{"compound": "beta-Si3N4", "space_group": "P63/m", "system": "C on Si's site next to Mg on Si's site, charge -1, spin 1/2, about C1 symmetry, nucleus: Si with 4 N at 1.68 to 1.75 Å, 3.25 Å from the atom with the most spin", "method": "HSE06", "spin density integrated over the atom's Voronoi cell [electrons]": 0.003, "atomic s spin population ρ_s (PAW sphere) [electrons]": -0.001, "p contribution to the site's PAW-sphere spin magnetisation [electrons]": -0.001, "N_d↑ − N_d↓ in the atom's PAW sphere [electrons]": 0.004}
{"compound": "Hf0.5Zr0.5O2:La,P (6.25 and 6.25 cat%, respectively) in the monoclinic P21/c phase", "system": "0 GPa, Hf14Zr14La2P2O64 quasirandom supercell, single configuration", "method": "r2SCAN+rVV10", "remark": "not checked against measurements; the polar phase is strongly distorted; a more distorted form of the stress-free polar phase is lower", "relative energy with respect to the ferroelectric Pca2_1 phase [meV per formula unit]": -59.0}
{"compound": "a-InGaZnO (In:Ga:Zn = 1:3:6)", "system": "O atom (bonded to 1 In, 1 Ga and 1 Zn at 1.81 to 2.13 Å), defect-free, melt-quenched sample 5", "method": "HSE06 on r2SCAN geometries", "remark": "such values missed their lab check; a learned potential made the glass; the sign means little, as η is near 1", "¹⁷O quadrupolar coupling constant C_Q [MHz]": -4.00}
{"compound": "Si(110):H (1 H per top Si)", "system": "etch step (*Si)(*SiH)Si(OH)2 + H2O(g) → (*SiH)Si(OH)3 + *SiH (H2O breaking the Si-Si back bond; once the site has reacted with 1 H2O), computational cell spanning 1.25 nm² in the surface plane", "method": "r2SCAN+rVV10", "remark": "not checked against measurements", "pre-reaction adsorption energy (negative = favorable) [eV]": -0.51, "reaction energy from separated reactants to product [eV]": -1.62}
{"compound": "monoclinic HfO2(001) hydroxylated to 7.6 bridged OH groups/nm²", "system": "N atom (bonded to 2 H and N, and to Hf of the surface; donating an H bond to O) of intact adsorbed N2H4, θ = 0.95 nm⁻²", "method": "r2SCAN ΔSCF on r2SCAN+rVV10 geometries", "remark": "not checked against measurements", "chemical shift ΔE_b of the nitrogen 1s binding energy relative to nitrogen bonded to 2 hydrogen atoms and to nitrogen in N2H4 vapour [eV]": -0.22, "N 1s BE shift due to initial-state effects (ref. N bound to 2 H and N in N2H4 vapour) [eV]": 1.73, "N 1s BE shift due to final-state effects (ref. N bound to 2 H and N in N2H4 vapour) [eV]": -1.95}
{"compound": "ordered Hf0.5Zr0.5O2", "space_group": "Pc", "system": "defect pair of a F-on-O substitution and a N-on-O substitution, polar orthorhombic phase, Hf and Zr in alternate (001) planes, charge -1, spin 1/2, on the O site with 1 Hf and 2 Zr at a mean 2.11 Å and the O site with 2 Hf and 2 Zr at a mean 2.19 Å, about C1 symmetry, nucleus: Zr with 7 O at 2.08 to 2.21 Å, 3.31 Å from the atom with the most spin", "method": "HSE06", "remark": "hardly checked against measurements for such a metal; the orbital term is left out, and may be large; the isotropic part lacks core polarization", "axial hyperfine parameter b of ⁹¹Zr (defined by A∥ = a + 2b) [MHz]": -3.43}
{"compound": "gallium nitride GaN", "system": "defect pair of a P-on-N substitution and a F interstitial defect, total magnetic moment 0 μB for q = +3 and 1 μB for q = +2, metastable configuration at q = +2", "method": "HSE06 + one-dimensional multiphonon theory", "remark": "it has rearranged away from the named sites; one charge is never the lowest (negative U); from an extrapolated curve; near or past the s-wave limit, so it only shows fast capture; such values missed their lab check badly, and real capture can be far faster", "direct nonradiative multiphonon electron capture cross section at T = 300 K, initial charge state +3 [cm²]": 7.4e-12, "direct nonradiative multiphonon electron capture cross section at T = 150 K, initial charge state +3 [cm²]": 1.8e-11, "direct nonradiative multiphonon electron capture cross section at T = 450 K, initial charge state +3 [cm²]": 4.3e-12, "nonradiative electron capture coefficient at 300 K, direct multiphonon emission, for a center initially in charge state +3 [cm³/s]": 0.00019, "E_σ for electron capture near 300 K, initial charge state q = +3 [eV]": -0.03}
{"compound": "rutile GeO2", "space_group": "P4_2/mnm", "system": "N-on-O substitution, M_tot = 0 μ_B at q = +3, M_tot = 1 μ_B at q = +2", "method": "r2SCAN", "remark": "it has rearranged away from the named sites; one charge is never the lowest (negative U); the same atoms are lower as another defect; one charge would lose its carrier to a band; from an extrapolated curve; such values missed their lab check", "E_rel (q = +3, from the q = +2 geometry) [eV]": 1.40, "E_rel (q = +2, from the q = +3 geometry) [eV]": 4.57}
{"compound": "zinc-blende Si0.5Ge0.5", "space_group": "F-43m", "system": "Cd-on-Si substitution, an ordered alloy, charge 0, spin 1, about C3v symmetry, nucleus: Cd with 4 Ge at 2.50 to 2.60 Å, part of the defect, 2.6 Å from the atom with the most spin", "method": "HSE06", "remark": "the ground state is unsure; probably depends on the cell's size", "spin density integrated over the atom's Voronoi cell [electrons]": 0.204, "atomic s spin population ρ_s (PAW sphere) [electrons]": -0.006, "p contribution to the site's PAW-sphere spin magnetisation [electrons]": 0.112, "N_d↑ − N_d↓ in the atom's PAW sphere [electrons]": 0.022, "f-orbital spin population in the atom's PAW sphere [electrons]": 0.001}
{"compound": "OH-terminated α-Al2O3(0001) with 15.3 bridging OH nm⁻²", "system": "band of the O-H stretch of OH bonded to two Al (2 modes per cell) at the reacting site after the step O-H* + O-SiMe2(NMe2)* → (O)2SiMe2* + HNMe2 (earlier: SiMe2(NMe2)2 binds at O-H and loses NMe2 as HNMe2), cell covering 1.4 square nanometres", "method": "rev-vdW-DF2", "remark": "such values missed their lab check in r2SCAN+rVV10; the product may have lower forms", "intensity-weighted mean harmonic frequency [cm⁻¹]": 3727}
{"compound": "F-43m AlP containing 3.8×10²⁰ cm⁻³ of Si_Al defects (1.56% of Al sites)", "system": "neutral dopants on a regular lattice, r2SCAN cell of the dopant-free crystal, SOC off", "method": "LAK on r2SCAN geometries", "remark": "the same calculation in HSE06 missed its lab check", "Fermi energy measured from the top of the valence band [eV]": 2.565, "optical m* for n-type carriers [m₀]": 0.439, "unscreened plasma energy ħω_p [eV]": 1.09}
{"compound": "α-cristobalite SiO2(101) slab with 4.9 single Si–OH groups per square nanometer of surface", "system": "reaction O-SiMe2Cl* + NH3 → O-SiMe2(NH2)* + HCl (co-reactant's ligand exchange; following O-H* + SiMe2Cl2 → O-SiMe2Cl* + HCl; the grafted Si is bonded to one O of the surface), calculated in a cell of 1.63 square nanometers", "method": "HSE06-D3(BJ)//r2SCAN+rVV10", "remark": "r2SCAN+rVV10 missed its lab check on barriers; a higher saddle may lie on the way", "intrinsic activation energy (adsorbed state to transition state) [eV]": 0.86, "saddle-point energy relative to the reactant asymptote [eV]": 0.16, "reverse energy barrier starting from an intermediate [eV]": 0.71, "effective activation barrier E_eff (maximum height of any state above any preceding state, desorption included) [eV]": 1.08}
{"compound": "a-InGaZnO (In:Ga:Zn = 1:4:1)", "system": "O atom (bonded to 1 In and 3 Ga; 2.87 Å from the defect) at an O vacancy holding one H (charge -1; as H on metal; the missing O was bonded to 3 Ga and 1 Zn; nearest metals Ga at 1.5 Å, Ga at 1.8 Å, Zn at 2.2 Å, Ga at 2.4 Å and Zn at 3.4 Å)", "method": "r2SCAN", "remark": "such values missed their lab check; a learned potential made the glass; it may ionize in a larger cell; metals trap two of the electrons, and in HSE06 such forms are almost never as stable as charge +1", "¹⁷O quadrupolar coupling constant C_Q [MHz]": 2.91, "electric-field-gradient (EFG) asymmetry η": 0.76}
{"compound": "hydroxylated hexagonal La2O3(0001) (10.0 OH/nm²)", "system": "F atom (bonded to Mo, and to 2 La of the surface) of intact adsorbed MoF6, θ = 0.83 nm⁻²", "method": "r2SCAN+rVV10", "remark": "one of several forms of this termination; the surface is metastable, as it has a lower form; a bond of the surface opens", "d_F-Mo [angstrom]": 2.06, "distance from F to the nearest surface La atom [angstrom]": 2.74, "longest adsorbate–surface F–La bond [angstrom]": 2.76, "height above the topmost non-hydrogen atom of the adsorbate-free surface [angstrom]": 0.1}
{"compound": "reaction AlH3(N(CH3)3)* → AlH2(N(CH3)3)* + H* on Al-terminated Al3Ti(110) precovered with 3.6 N(CH3)2 per nm²", "system": "1.4 nm² of surface per periodic cell", "method": "harmonic transition-state theory on RPBE//rev-vdW-DF2", "remark": "an adsorbed state may be short-lived; it may split as it lands; the layer rearranges into a higher form than its reference, and a lower one may exist; may be too fast, as any rise to the separated fragments isn't counted; the reactant is unbound in this method, so this means little", "log10(k_1/s⁻¹), forward step, T = 200 °C": 1.2, "log10(k_1/s⁻¹), forward step, T = 300 °C": 3.0, "log10(k_1/s⁻¹), forward step, T = 400 °C": 4.2}
{"compound": "VN", "space_group": "P-6m2", "system": "interstitial Sn", "method": "r2SCAN", "remark": "not checked against measurements; it pushes an atom of V off its site", "dissolution energy of Sn, referenced to bulk Sn [eV]": 15.82}
{"compound": "Al adatom on monolayer WS2, biaxial tensile strain ε = 1.5%, single-adatom limit", "method": "transition-state theory on r2SCAN+rVV10", "remark": "this method missed its lab check on barriers; may depend on the cell and k-mesh", "single-path hopping rate in the most favourable direction at 25 °C [s⁻¹]": 3.4e+08, "single-path hopping rate in the most favourable direction at 100 °C [s⁻¹]": 2.5e+09, "single-path hopping rate in the most favourable direction at 250 °C [s⁻¹]": 2.4e+10, "single-path hopping rate in the most favourable direction at 400 °C [s⁻¹]": 8.4e+10}
{"compound": "erbium-doped Hf0.5Zr0.5O2 in the polar Pca2_1 phase, Er on 6.25% of cation sites with compensating V_O on 1.56% of O sites", "system": "polar-phase (001) in-plane lattice, ε_∥ = +2%, this phase in its lowest-energy epitaxial orientation, single quasirandom Hf15Zr15Er2O63 supercell", "method": "r2SCAN+rVV10", "effective coordination number around Er": 6.3, "mean bond length at Er sites [angstrom]": 2.261, "effective coordination number around Hf": 6.6, "mean bond length at Hf sites [angstrom]": 2.139, "effective coordination number around Zr": 6.5, "mean bond length at Zr sites [angstrom]": 2.148}
{"compound": "an adatom of Zr on free-standing monolayer h-BN", "method": "r2SCAN+rVV10", "q at E_F = E_VBM + E_g/2 [e]": 0.00}
{"compound": "cubic titanium nitride TiN", "space_group": "Fm-3m", "system": "under (111)[11-2] shear, all other stress components relaxed", "method": "r2SCAN", "lowest phonon frequency at 14% shear strain (small-supercell wavevectors, translational modes excluded, negative if imaginary) [THz]": 1.94}
{"compound": "magnesium oxide MgO", "system": "Cu-on-Mg substitution, charge state q = 0, spin S = 1/2", "method": "HSE06 (partly with r2SCAN force constants) + T-matrix and Boltzmann transport", "remark": "the same calculation in r2SCAN missed its lab check; leaves out scattering by the defect's spin or reorientation; from a small supercell, whose images affect the defect strongly", "defect concentration for a 10% reduction in lattice thermal conductivity at 300 K [per cm³]": 2.9e+19, "defect concentration for a 50% reduction in lattice thermal conductivity at 300 K [per cm³]": 5e+20}
{"compound": "the aqueous cleavage of the Si-Si bond of SiF3-SiH2BH3⁻ (a cluster model of boron-doped silicon) by HF2⁻", "system": "3 further explicit waters, etchant at 1 mol/L", "method": "LC-ωPBE-D3(BJ)/SMD//B3LYP-D4", "remark": "this method missed its lab check; continuum solvation is poor at so high a charge", "Gibbs free energy of the reactant complex relative to the separated reactants at 25 °C [kJ mol⁻¹]": 36.1, "free energy of the product complex with respect to the isolated reactants at 25 °C [kJ mol⁻¹]": -113.1}
{"compound": "Re2 cluster adsorbed on monolayer MoTe2", "system": "lowest in energy among the heaped or upright isomers", "method": "r2SCAN+rVV10", "shortest Re-Re distance in the cluster [angstrom]": 2.16, "shortest interatomic distance to Te in the surface [angstrom]": 2.60, "Bader charge transfer from the cluster to the support (positive when the cluster loses electrons) [e]": 0.11, "Hirshfeld net spin population N↑ − N↓ of the cluster [μ_B]": 2.1, "adhesion energy relative to the free cluster frozen in its supported geometry (positive = bound) [eV]": 2.71}
{"compound": "amorphous In-Ga-Zn oxide (In:Ga:Zn = 2:1:2)", "system": "O atom (bonded to 1 In and 2 Zn; 3.14 Å from the defect) at interstitial H (charge -1; as H on metal; nearest metals Zn at 1.6 Å, In at 2.1 Å, In at 2.6 Å, In at 3.0 Å and In at 3.4 Å)", "method": "LAK on r2SCAN geometries", "remark": "such values missed their lab check; a learned potential made the glass; usually not the lowest form at this charge", "¹⁷O quadrupolar coupling constant C_Q [MHz]": 4.67}
{"compound": "amorphous oxide of In and Zn in the atomic ratio 1:3", "system": "Zn atom (bonded to 4 O; 3.19 Å from the defect) at an O vacancy holding one H (charge -1; as H on metal; the missing O was bonded to 1 In and 3 Zn; nearest metals Zn at 1.3 Å, In at 2.0 Å, Zn at 2.1 Å, Zn at 2.3 Å and Zn at 3.1 Å)", "method": "r2SCAN", "remark": "not checked against measurements; a learned potential made the glass; it may ionize in a larger cell; metals trap two of the electrons, and in HSE06 such forms are almost never as stable as charge +1; without the cell's charged background, about 0.2 eV higher per unit of positive charge; with the core hole its sign may differ", "initial-state Zn 1s binding energy relative to the average for zinc in the defect-free film [eV]": 0.01, "initial-state ΔBE(Zn 1s) vs. the same atom without the defect [eV]": 0.05}
{"compound": "aluminum nitride AlN", "system": "defect pair of a Ga-on-Al substitution and a native N interstitial, charge +1, spin 1, about Cs symmetry, nucleus: Al with 4 N at 1.84 to 1.88 Å, 2.62 Å from the atom with the most spin, mean of 2 alike", "method": "PBEsol on HSE06 geometries", "remark": "the isotropic part lacks core polarization", "²⁷Al isotropic hyperfine coupling constant [MHz]": 25.7, "²⁷Al anisotropic hyperfine constant b (A∥ = a + 2b) [MHz]": 4.62}
{"compound": "tetragonal titanium tantalum nitride TiTaN2", "space_group": "I4_1/amd", "system": "Sb diffusion via vacancies, ordered compound, not a random alloy, X_N–V_N pair (X = migrating atom)", "method": "RPBE on r2SCAN geometries", "remark": "the same calculation in r2SCAN missed its lab check; diffusion in real samples may be far faster", "E_a for diffusion, equilibrium c_v, vs. N2 [eV]": 3.25}
{"compound": "the reaction CF2O* → CF2* + O* on Rh(100)", "method": "RPBE//rev-vdW-DF2", "remark": "not checked against measurements", "surface reaction energy ΔE, each adsorbate in its own cell [eV]": -0.09}
{"compound": "gaseous SiMe2(OH)2", "system": "name: dihydroxydimethylsilane", "method": "binary-encounter-Bethe (BEB) theory on G0W0 levels//ωB97X-D3(BJ)", "remark": "not checked against measurements", "total electron-impact ionization cross section at 100 eV [Å²]": 12.9, "total electron-impact ionization cross section at 200 eV [Å²]": 10.5, "total electron-impact ionization cross section at 500 eV [Å²]": 6.24, "total electron-impact ionization cross section at 1000 eV [Å²]": 3.80}
{"compound": "amorphous oxide of Ga and Zn in the atomic ratio 1:1", "system": "O atom (neighbours Ga at 1.90 Å (which has 4 O), Zn at 1.99 Å (3 O), Zn at 2.02 Å (4 O), Zn at 2.12 Å (4 O); 3.71 Å from the defect) at an O vacancy holding one H (charge 0; as H on metal; the missing O was bonded to 2 Ga and 1 Zn; nearest metals Ga at 1.7 Å, Ga at 1.9 Å, Zn at 2.3 Å, Zn at 3.0 Å and Zn at 3.3 Å)", "method": "r2SCAN", "remark": "not checked against measurements; a learned potential made the glass; it may ionize in a larger cell; this form is never the stable one in HSE06", "isotropic hyperfine interaction constant of the ¹⁷O nucleus [MHz]": -42.0, "principal value of A(¹⁷O) with the smallest magnitude [MHz]": -38.0, "oxygen-17 principal hyperfine parameter A of intermediate magnitude [MHz]": -38.0, "largest-magnitude principal value of the ¹⁷O hyperfine tensor [MHz]": -49.8}
{"compound": "amorphous In-Ga oxide (In:Ga = 1:2)", "system": "O atom (bonded to 3 Ga; 3.04 Å from the defect) at an O vacancy (charge 0; the missing O was bonded to 2 In and 2 Ga; nearest metals Ga at 1.5 Å, In at 1.8 Å, In at 2.2 Å, Ga at 2.5 Å and Ga at 3.7 Å)", "method": "LAK on r2SCAN geometries", "remark": "such values missed their lab check; a learned potential made the glass", "¹⁷O quadrupolar coupling constant C_Q [MHz]": 5.02}
{"compound": "O on N's site with added H near the interface of Si3N4 on the polar faces of Al0.25Ga0.75N", "system": "within Al0.25Ga0.75N at 4.1 Å from interface 1, formed by Si3N4 and the metal-polar (0001) surface of Al0.25Ga0.75N", "method": "HISS", "remark": "one site in one model; shallow levels aren't counted; the passivant doesn't stay bonded at the defect; its depth differs with its charge", "most stable defect charge state with the Fermi energy at the valence-band maximum of Al0.25Ga0.75N [e]": 2, "lowest-energy charge state with the Fermi level at the Al0.25Ga0.75N CBM [e]": 0.00}